Calculated properties

With DFT-HSE06, we obtain for tetragonal Pb$_2$TiNbO$_6$ [P4/mmm] a near-Fermi-level density of states (DOS, window half-width ≈ 0.2 eV) of 0.203 states/eV per atom.
Calculations on rhombohedral BaLuB$_2$O$_6$ [R-3] with DFT-PBEsol yield a near-Fermi-level density of states (DOS, window half-width ≈ 0.2 eV) of 0.777 states/eV per atom, a Hill shear modulus of 29.32 GPa, a Young's modulus (Voigt–Reuss–Hill average) of 78.36 GPa, a C11 of 164.7 GPa, a C12 of 65.70 GPa and a C13 of 60.94 GPa.
Calculations on rhombohedral Li$_2$Pb$_2$PSb [R3m] with DFT (LDA) yield a near-Fermi-level density of states (DOS, window half-width ≈ 0.2 eV) of 0.264 states/eV per atom.
With DFT-HSE06, we obtain for tetragonal SrYGa$_4$ [I-4m2] a near-Fermi-level density of states (DOS, window half-width ≈ 0.2 eV) of 0.447 states/eV per atom, a Hill shear modulus of 39.91 GPa, a Young's modulus (Voigt–Reuss–Hill average) of 98.49 GPa, a C11 of 93.16 GPa, a C12 of 51.68 GPa and a C13 of 30.16 GPa.
With WC, we obtain for hexagonal SrPt$_2$Hg$_3$ [P6/mmm] (at the lattice parameters of SrPt$_2$Zn$_3$) a near-Fermi-level density of states (DOS, window half-width ≈ 0.2 eV) of 0.385 states/eV per atom.
Calculations on DyCoSi3 [I4mm] with PBEsol+SOC yield a near-Fermi-level density of states (DOS, window half-width ≈ 0.2 eV) of 1.577 states/eV per atom, a largest local magnetic moment (spin contribution) of 4.527 μ_B and a largest magnitude of the atomic orbital moment μ$_L$ of 2.877 μ_B.
With DFT-PBEsol, we obtain for tetragonal Ta$_3$B$_2$ [P4/mbm] a near-Fermi-level density of states (DOS, window half-width ≈ 0.2 eV) of 0.263 states/eV per atom.
Calculations on rhombohedral CuSn$_2$Sb [R3m] with optB88-vdW yield a near-Fermi-level density of states (DOS, window half-width ≈ 0.2 eV) of 0.490 states/eV per atom.
Calculations on hexagonal RuPd$_5$ [P-62m] (uniaxial [11-20] strain of +3%, laterally clamped) with DFT-r2SCAN yield a near-Fermi-level density of states (DOS, window half-width ≈ 0.2 eV) of 1.917 states/eV per atom, a strain energy E$_s$ of 11.31 meV per atom and a uniaxial stress (tension positive) of 7.661 GPa.
Calculations on orthorhombic CrB with r2SCAN-L yield a near-Fermi-level density of states (DOS, window half-width ≈ 0.2 eV) of 0.670 states/eV per atom and a mean magnitude of the group velocity on the Fermi surface of 3.310 10⁵ m/s.
Calculations on YMoB4 [P6/mmm] with SCAN yield a near-Fermi-level density of states (DOS, window half-width ≈ 0.2 eV) of 0.274 states/eV per atom.
Calculations on rhombohedral Si$_5$C$_2$Ge$_3$ [R3m] (pressurized to 4 GPa) with GFN1-xTB (tight binding) yield a near-Fermi-level density of states (DOS, window half-width ≈ 0.2 eV) of 0.122 states/eV per atom.
Calculations on perovskite LiNiH$_3$ with DFT-r2SCAN yield a near-Fermi-level density of states (DOS, window half-width ≈ 0.2 eV) of 0.140 states/eV per atom.
With DFT (LDA), we obtain for cubic CuAl$_7$ [Fm-3m] (at the lattice parameters of AgAl$_7$) (remark: doubtful) a near-Fermi-level density of states (DOS, window half-width ≈ 0.2 eV) of 0.324 states/eV per atom.
Calculations on NiCuAl2 [P4/mmm] (on the lattice of NiPtAl2) with DFT-r2SCAN yield a near-Fermi-level density of states (DOS, window half-width ≈ 0.2 eV) of 0.239 states/eV per atom, a mean magnitude of the group velocity on the Fermi surface of 9.407 10⁵ m/s and a largest local magnetic moment (spin contribution) of 0.000 μ_B.
Calculations on tetragonal RhCo$_3$Al$_4$ [P4/mmm] with SCAN yield a near-Fermi-level density of states (DOS, window half-width ≈ 0.2 eV) of 0.454 states/eV per atom.